DFT results

Within WC, Ni4 Pt3 (R3m) (remark: doubtful: it includes the strain energy of another functional's geometry) is found to have a formation energy of 0.03 eV per atom.
Ba1 Si1 Sr1 (Pnma) was studied in PET-OMat-S+D3(BJ) (machine-learned potential), where its formation energy equals -0.39 eV per atom.
Within rev-vdW-DF2, Mg₂GeO₄ (magnesium orthogermanate) (Fddd) (remark: doubtful: it includes the strain energy of another functional's geometry) is found to have a formation energy of -2.39 eV per atom.
Within GGA-PBEsol, C1 Fe2 Ge1 Sc1 (Cmcm) (remark: doubtful: it relaxed to a cell whose proportions differ from the given one's by over 8%) is found to have a formation energy of -0.45 eV per atom.
Within rev-vdW-DF2, In1 Mg3 Pd2 (P4/mmm) (remark: doubtful: it includes the strain energy of another functional's geometry) is found to have a formation energy of -0.48 eV per atom.
Ge6 Ta1 Ti2 (C222) was studied in GGA-PBEsol, where its formation energy equals -0.47 eV per atom.
Within HSE, Cd1 S1 Te2 Zn2 (C222) (remark: doubtful: it includes the strain energy of another functional's geometry) is found to have a formation energy of -0.47 eV per atom.
Within DFT-LDA, Cd3 Sc6 Si1 Zn2 (Amm2) (remark: doubtful: it includes the strain energy of another functional's geometry) is found to have a formation energy of -0.42 eV per atom.